Calculated properties

compound; system; theory; remark; excess energy over a mechanical mixture of 0.75 perovskite BaTiO₃ and 0.25 perovskite LaScO₃ [meV per formula unit]
perovskite BaTiO3 with 2 La for Ba and 2 Sc for Ti in 8 formula units; one quasi-random cell, stress-free; HSE06 on r2SCAN+rVV10 geometries; not checked against measurements; 6.6